Computed values

| crystal | symmetry | case | method | remark | result |
|---|---|---|---|---|---|
| NiPtSi2 | Pmc2_1 | +3% shear strain between [100] and [010] | PBEsol | - | density of states within about 0.2 eV of the Fermi level 0.238 states/eV per atom; energy relative to the unstrained cell 4.052 meV/atom; shear stress 3.243 GPa |
| GeTe | - | sheet | WC | doubtful | electron effective mass 0.11 m_e |
| AlInO4Zn | Imma | - | PBEsol | doubtful | hole mass (harmonic mean over directions) 1.381 m_e |
| CuGaSSe | Cc | -0.75% biaxial strain in the (001) plane | PET-OMat-S (machine-learned potential) | without LO-TO splitting | highest zone-center phonon 320 cm-1 |